compound  symmetry  system  theory  remark  result  experimental value
trigonal Te  -  arsenic interstitial  HSE  an unsure finite-size correction; a lower state may be missing; spin-orbit coupling matters here, and is left out; a charge may not be stable; this method missed its lab check  (+/3+) CTL above the VBM 0.05 eV; (+/3+) CTL below the CBM 0.67 eV; (0/+) CTL above the VBM 0.36 eV; (0/+) CTL below the CBM 0.36 eV; (-/0) CTL above the VBM 0.42 eV; (-/0) CTL below the CBM 0.30 eV  -
Ge-I  -  copper substitutional  r2SCAN with HSE06 band edges + a hydrogenic model with r2SCAN's band mass  an unsure finite-size correction; spin-orbit coupling matters here, and is left out; less sure for a partly filled d or f shell; this method missed its lab check  (-/0) CTL above the VBM 0.01 eV; (-/0) CTL below the CBM 0.75 eV  Ge (Fd-3m): defect level above the valence band 0.039 eV (for Cu, acceptor), defect level below the conduction band 0.26 eV (for Cu, acceptor)
HfZrO₄ (hafnium zirconium oxide)  Cmmm, orthorhombic  hydrogen replacing oxygen, 4g site, 1 × Hf + 2 × Zr at avg. 2.10 Å  r2SCAN with HSE06 band edges + a polaron self-interaction correction  the carriers may be the host's own; the host's gap may be too narrow; the carriers probably lie mostly on the host's atoms; this method missed its lab check  (0/+) CTL above the VBM 4.48 eV; (0/+) CTL below the CBM 0.82 eV  -
monoclinic HfO2  P21/c  interstitial As  HSE  a lower state may be missing; an unsure finite-size correction; the host's gap may be too narrow; this method missed its lab check  (3+/5+) CTL above the VBM 1.15 eV; (3+/5+) CTL below the CBM 4.53 eV  -
C-type Y₂O₃  -  lithium replacing yttrium, 8a site, CN = 6 (O), d_avg = 2.28 Å  r2SCAN with HSE06 band edges  the host's gap may be too narrow; the carriers probably lie mostly on the host's atoms  (+/2+) CTL above the VBM 0.92 eV; (+/2+) CTL below the CBM 4.73 eV  -
4H-SiC  -  niobium replacing carbon, 2a site, CN = 4 (Si), d_avg = 1.89 Å  r2SCAN with HSE06 band edges + a polaron self-interaction correction  less sure for a partly filled d or f shell; a charge may not be stable; the host's gap may be too narrow  (0/+) CTL above the VBM 2.39 eV; (0/+) CTL below the CBM 0.75 eV  -
InGaZnO₄ (indium gallium zinc oxide)  P2/m, monoclinic  technetium replacing gallium, cation-ordered structure, total magnetic moment 1 μB for q = +3 and 2 μB for q = +2  HISS  this method missed its lab check  (2+/3+) CTL above the VBM 0.53 eV; (2+/3+) CTL below the CBM 3.51 eV  -
zinc-blende SiGe  -  cobalt replacing silicon, ordered alloy, total magnetic moment 2 μB for q = -1 and 3 μB for q = -2  HSE  -  (2-/-) CTL above the VBM 0.59 eV; (2-/-) CTL below the CBM 0.50 eV  -